LAK on r2SCAN geometries predicts that an O atom (bonded to 3 In and 1 Ga; 3.65 Å from the defect) at an O vacancy (charge +2; the missing O was bonded to 4 In; nearest metals In at 2.1 Å, In at 2.2 Å, In at 2.5 Å, In at 2.7 Å and In at 3.0 Å) in amorphous In-Ga-Zn oxide (In:Ga:Zn = 10:1:1) (remark: such values missed their lab check; a learned potential made the glass; includes a lasting rearrangement of the glass) has an electric quadrupole coupling constant C_Q of the O-17 nucleus of 1.99 MHz.
HSE06 on r2SCAN geometries predicts that an O atom (bonded to 2 In and 2 Ga; 3.86 Å from the defect) at interstitial H (charge -1; as H on metal; nearest metals In at 1.8 Å, Ga at 2.2 Å, Ga at 2.5 Å, Ga at 2.7 Å and In at 2.8 Å) in amorphous mixed oxide of indium, gallium and zinc in the atomic proportions 1:4:1 (remark: such values missed their lab check; a learned potential made the glass; usually not the lowest form at this charge; includes a lasting rearrangement of the glass) has an electric quadrupole coupling constant C_Q of the O-17 nucleus of 4.49 MHz.
LAK on r2SCAN geometries gives an O atom (bonded to 1 In and 2 Ga; 2.16 Å from the defect) at interstitial H (charge +1; as a hydroxyl; nearest metals Ga at 2.3 Å, In at 2.6 Å, Ga at 2.7 Å, In at 2.9 Å and In at 2.9 Å) in amorphous InGaO_x (In/Ga = 1/5) (remark: such values missed their lab check; a learned potential made the glass) an electric quadrupole coupling constant C_Q of the O-17 nucleus of 4.11 MHz.
HSE06 on r2SCAN geometries predicts that an O atom (bonded to 3 In and 1 Ga; to 3 In and 1 Zn without the defect; 2.94 Å from the defect) at interstitial H (charge -1; as a hydroxyl; nearest metals In at 2.3 Å, Zn at 2.3 Å, Zn at 2.6 Å, In at 2.7 Å and In at 2.8 Å) in amorphous mixed oxide of indium, gallium and zinc in the atomic proportions 3:1:1 (remark: such values missed their lab check; a learned potential made the glass; it may ionize in a larger cell; metals trap two of the electrons, and in HSE06 such forms are almost never as stable as charge +1) has an electric quadrupole coupling constant C_Q of the O-17 nucleus of -3.40 MHz.
HSE06 on r2SCAN geometries predicts that an O atom (bonded to 3 Zn; 2.77 Å from the defect) at an O vacancy holding one H (charge -1; as H on metal; the missing O was bonded to 1 Ga and 3 Zn; nearest metals Zn at 1.5 Å, Ga at 1.7 Å, Zn at 2.0 Å, Zn at 2.3 Å and Ga at 3.5 Å) in amorphous mixed oxide of indium, gallium and zinc in the atomic proportions 1:3:6 (remark: such values missed their lab check; a learned potential made the glass; metals trap two of the electrons, and in HSE06 such forms are almost never as stable as charge +1) has an electric quadrupole coupling constant C_Q of the O-17 nucleus of 4.65 MHz.
r²SCAN predicts that an O atom (bonded to 4 In; 3.97 Å from the defect) at an O vacancy holding one H (charge +1; as H on metal; the missing O was bonded to 2 In and 2 Zn; nearest metals Zn at 1.9 Å, In at 2.0 Å, Zn at 2.3 Å, In at 2.4 Å and Zn at 3.3 Å) in amorphous InZnO_x (In/Zn = 1/2) (remark: such values missed their lab check; a learned potential made the glass) has an electric quadrupole coupling constant C_Q of the O-17 nucleus of 3.36 MHz and a η (EFG) of 0.44.
r²SCAN predicts that an O atom (bonded to 3 Zn; to 1 Ga and 3 Zn without the defect; 1.99 Å from the defect) at an O vacancy (charge +2; the missing O was bonded to 1 Ga and 2 Zn; nearest metals Zn at 1.8 Å, Zn at 1.8 Å, Ga at 2.9 Å, Zn at 3.1 Å and Zn at 3.5 Å) in amorphous Ga-Zn oxide (Ga:Zn = 1:5) (remark: such values missed their lab check; a learned potential made the glass) has an electric quadrupole coupling constant C_Q of the O-17 nucleus of 3.74 MHz and a η (EFG) of 0.04.
LAK on r2SCAN geometries predicts that an O atom (bonded to 1 In, 1 Ga and 1 Zn; to 1 In, 1 Ga and 2 Zn without the defect; 2.80 Å from the defect) at an O vacancy (charge 0; the missing O was bonded to 1 In, 2 Ga and 1 Zn; nearest metals In at 1.6 Å, Ga at 1.6 Å, Ga at 2.7 Å, Zn at 3.1 Å and Ga at 3.2 Å) in amorphous mixed oxide of indium, gallium and zinc in the atomic proportions 3:2:1 (remark: such values missed their lab check; a learned potential made the glass; the structure isn't a minimum in HSE06) has an electric quadrupole coupling constant C_Q of the O-17 nucleus of 4.68 MHz.